Ni1 Ti2 [Fd-3m] by r2SCAN -> Re εr at 633 nm wavelength 9.0, imaginary part of the dielectric function at 633 nm 24
Cr3MnAl2 [P4mm] by r2SCAN -> Re εr at 633 nm wavelength 9.3, imaginary part of the dielectric function at 633 nm 22